DFT results

NaLaO2 (space group R3m, No. 160) / HSE06+BSE (remark: doubtful) / ground-state direct-exciton binding energy: 0.642 eV / E_opt (first bright exciton): 4.756 eV / refractive index at 589 nm including excitonic effects: 2.039
BaVN2 (space group P4/nmm, No. 129) / r2SCAN+rVV10 / mean atomic volume: 15.0 Å^3/atom
YRhNiB2C (space group I-4m2, No. 119) / LDA / enthalpy of formation: -0.65 eV per atom
Zr2Co2Sn (space group Cmmm, No. 65) / AM05 / average DOS within approximately ±0.2 eV of the Fermi level: 0.888 states/eV per atom
Ca6SnSe2S6 (space group Fm-3m) / GGA-PBEsol / bulk elastic modulus: 50 GPa
LaLu2Zn (space group P4mm), on the lattice of LaSc2Zn / GGA-PBEsol / in-plane ρλ product: 12.14 10⁻¹⁶ Ω m² / ρλ product along [001]: 26.36 10⁻¹⁶ Ω m²
Si3C (space group P-3m1, No. 164) / CHGNet 0.3.0 (machine-learned potential) (remark: doubtful: it relaxed to a cell whose proportions differ from the given one's by over 8%) / mean atomic volume: 13.9 Å^3/atom
Ca2RhCuGa (space group Imm2, No. 44), at 2 GPa / GGA-PBEsol / lowest ω_opt(Γ) (< 0 if imaginary): 104.0 1/cm